Computed values

When Ta4CoSi (space group No. 97) is calculated with vdW-DF-C09 (remark: doubtful: it includes the strain energy of another functional's geometry), the energy of mixing from Ta2Si and Ta2Co in the I4/mcm structure is -32.02 meV/atom.